Calculated properties

Ga2Ag2SeSTe2 [P1] was studied in r2SCAN, where its mean electron mass equals 0.11 electron masses.